r2SCAN meta-GGA predicts that P at the [1-10]-tilt Σ3 (112) coherent twin boundary in body-centered cubic W (occupying W lattice sites, 8.13 solutes per nm²) (remark: the solute changed the boundary's structure) has a shortest phosphorus-tungsten distance of 2.52 angstrom, a minimum P-P distance of 2.74 angstrom, a QTAIM (Bader) atomic charge of the P solute of -0.81 e and an expansion normal to the boundary relative to the clean boundary of -0.35 angstrom.